compound & case & method & remark & net s spin on the atom (in its PAW sphere) [electrons] & net p spin on the atom (in its PAW sphere) [electrons] \\
\hline
amorphous InGaZnO$_4$ quenched at 3 K/ps & O atom (neighbours Zn at 1.92 Å (which has 4 O), In at 2.06 Å (6 O), In at 2.16 Å (6 O); 2.36 Å from the defect) at interstitial H (charge 0; as H on metal; nearest metals Zn at 1.7 Å, Ga at 2.1 Å, Ga at 2.6 Å, In at 2.9 Å and In at 3.3 Å) & LAK on r2SCAN geometries & a learned potential made the glass; the structure isn't a minimum in HSE06; this form is never the stable one in HSE06 & 0.006 & 0.143 \\